- aluminum-doped 4H-SiC with a doping concentration of 10^20.4 cm⁻³, grown at 2200 °C, an anion share of 1 and a hydrogen pressure of 10^−1 bar: VASP (PBEsol) (remark: hydrogen from H2 or its compound with the anion, whichever gives it the lower chemical potential) log10 of the holes per cm³ 20.40, acceptor level 0.160 eV, supersaturation -0.298 eV
- ordered NaI₀.₂Cl₀.₈ (space group I4/m): r2SCAN energy of formation -1.94 eV/atom
- colquiriite-type lithium strontium aluminum fluoride: r2SCAN density 3.43 g/cm³, energy above competing phases -5 meV/atom, cohesive energy 5.23 eV/atom; vs experimental value: density = 3.45 g/cm³ (trigonal, 300 K)
- As1 La2 Os1 Si1 (space group P4/nmm): r2SCAN density 7.52 g/cm³, energy above competing phases 9 meV/atom, cohesive energy 5.85 eV/atom, states at Fermi level 0.42 per eV per atom
- rubidium metavanadate (space group Pbcm): r2SCAN net moment 0.00 μB/atom
- In1 O8 Sb1 Zr2 (space group C2/m): r2SCAN energy of formation -2.70 eV/atom
- GaN: GaN with 1 F, 1 O and 2 H added, and 1 Ga and 1 N removed, in charge state −1, structure c59cad: our DFT code (PBEsol) energy from the start -6.72 eV
- Be12 W1 (space group I4/mmm), (001) surface plane: r2SCAN surface energy 2.66 J/m2
- lead(II) bromide (space group P3̄m1), (0001) surface plane: r2SCAN+rVV10 surface energy 0.09 J/m2
- LuAP perovskite, (120) surface plane: r2SCAN+rVV10 surface energy 2.18 J/m2
- Bi2 Ge1 Mg1 O6 (space group R3): r2SCAN electronic permittivity by r2SCAN 5.32
- MgO: MgO with 1 B and 1 N added, and 2 Mg and 1 O removed, in charge state −2, structure c6e545: our DFT code (PBEsol) energy from the start -0.48 eV